rutile-type ZrO2 (space group P42/mnm), (100) surface, 9.8 Å film / SCAN (remark: doubtful: it includes the strain energy of another functional's geometry) / surface energy: 1.3 J/m2; vs measured: ZrO2 (monoclinic, P21/c): mean surface energy 1.9 J/m² (surface enthalpy, derived from experimental data)
tetragonal Al3Sn (100) surface (space group I4/mmm), 10.6 Å film / GGA-PBEsol / surface energy: 0.7 J/m2
Ni5Li4Ga (space group P4/m), (110) surface, 13.2 Å film / GGA-PBE / surface energy: 1.2 J/m2
zinc-blende GaBi (space group F-43m), (110) surface, 13.4 Å film / GGA-PBEsol / surface energy: 0.4 J/m2
zinc-blende magnesium selenide (110) surface (space group F-43m), 4.2 Å film / GGA-PBEsol / surface energy: 0.4 J/m2
tetragonal ThGaSi (100) surface (space group I-4m2), 4.2 Å film / MACE-MPA-0 (machine-learned potential) / surface energy: 1.2 J/m2
Ru2Rh (space group Cmcm), (001) surface, 6.4 Å film / PET-OMat-S (machine-learned potential) / surface energy: 2.5 J/m2
C49 TiSi2 (space group Cmcm), (100) surface, 8.9 Å film / GGA-PBE / surface energy: 2.0 J/m2
cubic TaC (tantalum carbide) (space group F-43m), (110) surface plane, 17.0 Å film / r²SCAN / surface energy: 2.4 J/m2; vs measured: TaC (phase not stated): mean surface energy 1.29 J/m² (1373 K)
LuScNi2Sb2 (space group R3m), (11-20) surface, 8.6 Å film / SevenNet-l3i5+D3(BJ) (machine-learned potential) / surface energy: 1.6 J/m2
FeNiB2 (space group Amm2), (010) surface, 5.8 Å film / MACE-MPA-0 (machine-learned potential) / surface energy: 2.6 J/m2
FeB4 (space group Pnnm), (010) surface, 5.3 Å film / LDA (remark: doubtful: it includes the strain energy of another functional's geometry) / surface energy: 4.5 J/m2
cubic HfPtSi (110) surface (space group F-43m), 6.5 Å film / PET-OMAD-S (machine-learned potential) / surface energy: 2.1 J/m2
cinnabar cadmium telluride (10-10) surface, 5.2 Å film / r²SCAN (remark: doubtful: it includes the strain energy of another functional's geometry) / surface energy: 0.3 J/m2
rhombohedral MgSnCS (11-20) surface (space group R3m), 5.7 Å film / MACE-MPA-0 (machine-learned potential) / surface energy: -0.2 J/m2
trigonal Si3CGe2 (11-20) surface (space group P3m1), 7.3 Å film / LDA (remark: doubtful: it includes the strain energy of another functional's geometry) / surface energy: 0.9 J/m2
tetragonal NaLaO2 (sodium lanthanum oxide) (space group I41/amd), (110) surface plane, 6.8 Å film / GGA-PBE / surface energy: 1.1 J/m2
rhombohedral K4HgP2 (11-20) surface (space group R-3m), 11.2 Å film / PET-OMat-S (machine-learned potential) / surface energy: 0.2 J/m2
tetragonal W2Mo (001) surface (space group I4/mmm), 18.9 Å film / GGA-PBEsol / surface energy: 4.3 J/m2
monoclinic ZnGeN2 (zinc germanium nitride) (space group P21/c), (010) surface plane, 9.6 Å film / GGA-PBEsol / surface energy: 1.4 J/m2
orthorhombic TiMo (100) surface (space group Cmmm), 6.3 Å film / PET-MAD-S 1.6 (machine-learned potential) / surface energy: 2.7 J/m2
InGaAl2N4 (space group Cm), (010) surface, 8.1 Å film / PET-OMAD-S+D3(BJ) (machine-learned potential) / surface energy: 2.2 J/m2
monoclinic Sc3AlN4 (010) surface (space group C2/m), 4.6 Å film / LDA (remark: doubtful: it includes the strain energy of another functional's geometry) / surface energy: 3.3 J/m2
trigonal SnSiC2 (11-20) surface (space group P3m1), 8.4 Å film / PET-OMat-S (machine-learned potential) / surface energy: 1.6 J/m2
Mg2Be4P3N (space group Cm), (010) surface, 3.5 Å film / vdW-DF-cx (remark: doubtful: it includes the strain energy of another functional's geometry) / surface energy: 1.0 J/m2
hexagonal Co3Ge2 (11-20) surface (space group P-6m2), 5.8 Å film / GGA-PBE (remark: doubtful: it includes the strain energy of another functional's geometry) / surface energy: 1.5 J/m2
hexagonal Re2C (10-10) surface (space group P63/mmc), 5.0 Å film / PET-MAD-S 1.6 (machine-learned potential) / surface energy: 3.3 J/m2
rhombohedral Ru2RhCo2 (11-20) surface (space group R3m), 6.5 Å film / GGA-PBEsol / surface energy: 2.9 J/m2
hexagonal BaTl2 (10-10) surface (space group P63/mmc), 9.1 Å film / LDA (remark: doubtful: it includes the strain energy of another functional's geometry) / surface energy: 1.0 J/m2
LuF3 (space group P-3m1), (11-20) surface, 5.8 Å film / GGA-PBEsol / surface energy: 0.5 J/m2
tetragonal FeMn (101) surface (space group P4/mmm), 7.9 Å film / GGA-PBEsol (remark: doubtful) / surface energy: 3.0 J/m2
orthorhombic Al4BSb5 (100) surface (space group Imm2), 8.4 Å film / GGA-PBE (remark: doubtful: it includes the strain energy of another functional's geometry) / surface energy: 0.5 J/m2